First-principles data

We ran PET-MAD-S 1.6 (machine-learned potential) on MgCdSSe (R3m) and found that its volume is 20.3 Å3/atom. We ran MACE-MPA-0 (machine-learned potential) on Cd₇S₅Se₂ (No. 160) (under biaxial strain of -4.5% in the (0001) plane) and found that its E_strained − E_unstrained is 29.28 meV/atom and its half-trace of the in-plane stress tensor (compression negative) is -3.929 GPa. We ran SevenNet-0 (machine-learned potential) on Al₂BaHfO₆ (No. 44) and found that its volume is 11.2 Å3/atom. When AgRu (No. 65) (9 GPa) is calculated with DFT (PBEsol), the theoretical bandgap energy is 0.00 eV.